| crystal | space group | system | theory | remark | result |
|---|---|---|---|---|---|
| uranyl difluoride | R-3m | nitrogen on the oxygen site (N_O), on 1 of 14 sublattice sites | LDA+U | - | calculated ε(lowest unoccupied) − ε(highest occupied) 1.282 eV |
| Li2MgMnF6 | R3 | neutral magnesium-site vacancy (V_Mg), 40-atom supercell | HSE06 | doubtful: the k-mesh, or the interpolation on it, may be too coarse | calculated ε(lowest unoccupied) − ε(highest occupied) 0.060 eV |
| HgZnSeTe | P1 | Ag substituting for Zn (next to 2 Se and 2 Te), 1 in 8 | PBEsol | - | calculated ε(lowest unoccupied) − ε(highest occupied) 0.000 eV |
| 8H-silicon carbide | - | palladium on the silicon site (Pd_Si) (site 1 of 4), 12.5% Pd-doped | B3PW91 | - | calculated ε(lowest unoccupied) − ε(highest occupied) 0.000 eV |
| CoI2O6 | P21 | nitrogen on the oxygen site (N_O) (site 1 of 6), on 1 of 24 sublattice sites | PBE0 | - | calculated ε(lowest unoccupied) − ε(highest occupied) 3.118 eV; net spin magnetisation per cell 13 Bohr magnetons; highest spin moment of any atom 2.880 Bohr magnetons |
| MgCu2-type PuAl2 | - | hafnium on the plutonium site (Hf_Pu), on 1 of 16 sublattice sites | PBEsol+D3(BJ)-ATM | doubtful: the moment doesn't fit the electron count, so bands are partly filled on this k-mesh | calculated ε(lowest unoccupied) − ε(highest occupied) 0.000 eV |
| Rb2LiFeF6 | Fm-3m | tin on the iron site (Sn_Fe), on 1 of 4 sublattice sites | r2SCAN | - | calculated ε(lowest unoccupied) − ε(highest occupied) 0.000 eV |
| InRhF6 | R-3 | manganese on the rhodium site (Mn_Rh), on 1 of 4 sublattice sites | HSE06 | - | calculated ε(lowest unoccupied) − ε(highest occupied) 2.726 eV; highest spin moment of any atom 3.742 Bohr magnetons |